Simulation summary

non-crystalline InGaZnO4, O atom (bonded to 1 In and 2 Ga; 3.97 Å from the defect) at interstitial H (charge -1; as a hydroxyl; nearest metals Ga at 2.5 Å, Ga at 2.5 Å, Ga at 2.8 Å, Ga at 2.9 Å and In at 3.0 Å)
functional: r²SCAN
remark: such values missed their lab check; a learned potential made the glass; metals trap two of the electrons, and in HSE06 such forms are almost never as stable as charge +1; includes a lasting rearrangement of the glass
C_Q (e²qQ/h) of ¹⁷O: 5.36 MHz
asymmetry η_Q of the quadrupole coupling tensor: 0.18